1. Ba2ThAg2Se5(010) in C2/m, 6.5-Å-thick slab: HISS electron affinity 3.03 eV
2. ordered Mg0.5Zn0.5Te(100) in Pna2_1, 11.4-Å-thick slab: LDA electron affinity 3.79 eV